Simulation summary

r²SCAN run on LiBa₂Fe₂N₃ in C2/c finished: C46 = -12.1 GPa
r²SCAN+rVV10 run on C₁₄H₁₄CoN₂O₈ in P1̄ finished: C44 = 14.1 GPa, C55 = 13.0 GPa, C66 = 11.7 GPa, C14 = -4.6 GPa, C15 = 8.0 GPa, C16 = -10.8 GPa